First-principles data

r²SCAN-D4//ωB97X-D3(BJ) run on the gas-phase dissociative ionization e⁻ + Ir(CO)(PMe3) → Ir(CO) + PMe3⁺ + 2 e⁻ (remark: not checked against measurements) finished: thermochemical threshold energy at 0 K = 9.93 eV
transition-state theory on rev-vdW-DF2//r²SCAN+rVV10 run on a-SiO₂ slab with 4.1 surface OH per nm², reaction [C2H2N3]* + MoO2Cl2 → Cl* + [C2H2N3]MoO2Cl at a full inhibitor layer of 1,2,4-triazole (bound by triazole + OH* → C2H2N3* + H2O; 3.4 per nm²), less one molecule per cell,, 1.45 nm² cell, gas at 10 Pa (remark: not checked against measurements; one patch of a glass that a learned potential made; the slab has a lower form; with estimated vibrations) finished: log10 of the net rate per site in s⁻¹, ignoring competing reactions (250 °C) = -2.6, log10 of the net rate per site in s⁻¹, ignoring competing reactions (400 °C) = -2.2, log10 of the net rate per site in s⁻¹, ignoring competing reactions (550 °C) = -1.9
HSE06 run on Si, substitutional Sb impurity complexed with the C interstitial, charge 0, spin 1/2, about Cs symmetry, nucleus: C with 3 Si at 1.77 to 1.80 Å, part of the defect, 1.77 Å from the atom with the most spin (remark: rough, as it's sensitive to the k-mesh) finished: isotropic ¹³C hyperfine coupling a = 1.78 MHz, axial ¹³C hyperfine coupling b (A∥ = a + 2b) = 1.74 MHz
r²SCAN run on N_O defect in a-In-Ga-Zn-O with a cation ratio of In:Ga:Zn = 3:1:2, at an O site originally bonded to Zn at 1.93 Å, In at 2.17 Å, Zn at 2.22 Å, In at 2.26 Å (remark: a learned potential made the glass; not checked against measurements, and a related check on crystals missed; a single hole may be bound too weakly; one site in one model) finished: effective correlation energy U = 0.39 eV
PBEsol run on tetragonal (P42/nmc) HfO2 with Al on 3.12% of the cation sites and V on 3.12% of the cation sites, stress-free, one quasi-random Hf30AlVO64 cell (remark: not checked against measurements; the tetragonal cell is distorted, and is tetragonal only on average) finished: shortest edge of the pseudocubic cell = 5.042 Å, middle edge of the pseudocubic cell = 5.043 Å, longest edge of the pseudocubic cell = 5.173 Å
PBE0-D4//rev-vdW-DF2 run on solid Al(C9H15N2)(Me)2 (C9H15N2 has SMILES CC(C)(C)NCc1ccc[n-]1), molecular crystal, space group P21/c, 4 formula units per primitive cell (remark: the same calculation in rev-vdW-DF2 missed its lab check on differences between like compounds) finished: static sublimation energy (no vibrations) = 110.2 kJ/mol, sublimation enthalpy at 298 K (estimated as the static energy minus 2RT) = 105.2 kJ/mol, D4 dispersion part of the static sublimation energy = 93.3 kJ/mol
LAK on r²SCAN geometries run on a-InGaZnO₄ model prepared by cooling at 3 K/ps, In atom (bonded to 6 O at 2.11 to 2.39 Å), defect-free, quenched sample 3 (remark: such values missed their lab check, which had only other elements; a learned potential made the glass; the sign means little, as η is near 1) finished: quadrupole coupling C_Q of ¹¹⁵In = 200 MHz
CCSD(T) with measured sublimation enthalpies run on reaction Rh(hfac)(CO)2(g) + 7/2 N2O(g) → Rh(s) + 5/2 CF2O(g) + 1/2 CO2(g) + 4 CO(g) + 7/2 N2(g) + HF(g), hfac: hexafluoroacetylacetonate finished: reaction enthalpy at 298 K = -8.97 eV